Simulation summary

Task: estimate the HSE06 result for ordered In$_{0.75}$Ga$_{0.25}$P$_{0.25}$Sb$_{0.75}$ [R3m] (under 0.5 GPa pressure).
Answer: theoretical band gap 0.00 eV

Task: estimate the HSE06 result for CaSF [C2/m] (in the unit cell of BaSF).
Answer: theoretical band gap 2.65 eV

Task: estimate the DD-r2SCANH result for ordered Sr$_{0.5}$Ba$_{0.5}$O [I4$_1$/amd].
Answer: theoretical band gap 4.74 eV

Task: estimate the HSE06 result for Ba$_2$SeF$_2$ [I4/mmm].
Answer: theoretical band gap 3.83 eV